Computed values

amorphous InGaZnO4 of low density (4.75 g/cm³), Zn atom (bonded to 4 O at 1.91 to 2.13 Å), defect-free, quenched sample 2
functional: HSE06 on r2SCAN geometries
remark: such values missed their lab check; a learned potential made the glass
electric quadrupole interaction constant C_Q(⁶⁷Zn): 23.9 MHz